Simulation summary

| Crystal | System | Functional | Remark | Principal HFCC A(⁷⁵As), smallest in magnitude [MHz] | ⁷⁵As principal hyperfine coupling constant of intermediate magnitude [MHz] | Largest-magnitude principal value of the ⁷⁵As hyperfine tensor [MHz] |
|---|---|---|---|---|---|---|
| rutile germania | complex formed by an O vacancy and As on the Ge site (V_O–As_Ge), charge 0, spin 1/2, about Cs symmetry, nucleus: As with 5 O at 1.90 to 2.00 Å, part of the defect, 2.79 Å from the atom with the most spin | HSE06 hybrid DFT | this charge is never the stable one; the isotropic part lacks core polarization; in a test radical the isotropic part was over 25% off the all-electron value | 2240 | 2265 | 2271 |